| Crystal | System | Functional | Remark | Result |
|---|---|---|---|---|
| α-cristobalite SiO2(101) with 4.9 single silanols per nm² | reaction O-HfCl3* + NH3 → O-HfCl2(NH2)* + HCl (co-reactant's ligand exchange; following O-H* + HfCl4 → O-HfCl3* + HCl; the grafted Hf is bonded to one O and one OH of the surface), 1.63 nm² cell | HSE06-D3(BJ)//r2SCAN+rVV10 | r2SCAN+rVV10 missed its lab check on barriers; the saddle may be that of another motion | activation barrier (from the adsorbed state) 1.84 eV; transition-state energy (relative to the separated reactants) 0.63 eV; reverse barrier (from the adsorbed products) 0.11 eV; overall barrier (largest rise from any state to a later one, desorption included) 2.10 eV |
| a 4-atom Au cluster on bare Si(100), with buckled dimers (p(2×2)) | unreacted with the surface | PBEsol | the same calculation in r2SCAN+rVV10 missed its lab check; may include a change of the surface itself; rests on an intact structure that is metastable against reacting with the surface | energy of the heaped or upright form less the flat-lying form 1.02 eV |
| underdense amorphous InGaZnO4 of density 5.24 g/cm³ | O atom (bonded to 1 In and 2 Ga; 3.42 Å from the defect) at an O vacancy holding two H (charge 0; as two H on metals; the missing O was bonded to 2 Ga and 1 Zn; nearest metals Zn at 1.7 Å, Ga at 2.0 Å, Ga at 2.7 Å, Zn at 2.8 Å and Zn at 3.5 Å) | LAK on r2SCAN geometries | such values missed their lab check; a learned potential made the glass; includes a lasting rearrangement of the glass | quadrupole coupling C_Q of ¹⁷O 5.37 MHz |
| clean (0001) surface of ruthenium | reaction HfCp(NMe2)3 → C11H22HfN3* + H* (by C-H scission; HfCp(NMe2)3 = (cyclopentadienyl)tris(dimethylamido)hafnium) at a full inhibitor layer of ethanol (bound by EtOH → C2H5O* + ½ H2; 5.7 per nm²), 1.57 nm² cell, gas at 10 Pa | transition-state theory on optB88-vdW//r2SCAN+rVV10 | not checked against measurements; an unconfirmed saddle; the inhibitors move aside, over an unknown barrier; with estimated vibrations | Arrhenius activation energy of the reaction from the adsorbed state (250 °C) 1.56 eV; log10 of the rate constant of the reaction from the adsorbed state in s⁻¹ (250 °C) -6.7; log10 of the reaction probability per collision (250 °C) -19.0 |
| a-In-Ga-O (cation ratio In:Ga = 2:1) | In atom (bonded to 6 O; to 5 O without the defect; 2.73 Å from the defect) at interstitial H (charge +1; as a hydroxyl; nearest metals Ga at 2.4 Å, In at 2.7 Å, Ga at 2.8 Å, Ga at 3.0 Å and In at 3.2 Å) | HSE06 on r2SCAN geometries | such values missed their lab check, which had only other elements; a learned potential made the glass; the sign means little, as η is near 1 | quadrupole coupling C_Q of ¹¹⁵In -271 MHz |
| bare m-HfO2(-111) surface | ordered monolayer of the carboxylic acid C3H6O2 (R-COOH → RCOO* + H*, R = ethyl, H* on a surface anion), 4.58 molecules per nm², 2 per cell | optB88-vdW on rev-vdW-DF2 geometries | not checked against measurements | reaction energy per molecule (from the uncoated surface and the gas, negative if favourable) -2.31 eV |
| a-Ga-Zn-O (cation ratio Ga:Zn = 1:5) | metal atom (of those within 4 Å) whose 1s level changes most at interstitial H (charge +1) | LAK ΔSCF on r2SCAN geometries | not checked against measurements; a learned potential made the glass; some sites include a lasting rearrangement of the glass | scatter (1σ) of the core-level Zn 2p binding-energy shift (over 6 sites where that is Zn) 0.30 eV |
| acid hydrolysis of the Ga–As bond in the GaAs cluster model Ga(OH)2(H2O)-AsH2 by aqueous H3O⁺ | 1 further explicit water, etchant at 1 mol/L, hydrolysis | r2SCAN-D4/SMD//B3LYP-D4 | this method missed its lab check; the metal has fewer neighbors than in many solids, so may react far more easily than its film; the metal may hold too few waters; with so few waters the separated reactants lie too high, so the etchant seems too reactive; ωB97M-V's barriers on metals are below measured ones | Gibbs energy barrier at 25 °C (largest rise from the reactants or any minimum reached first) 61.0 kJ/mol; log10 of the Eyring rate per bond in s⁻¹ (25 °C, 1 mol/L of etchant) 2.1 |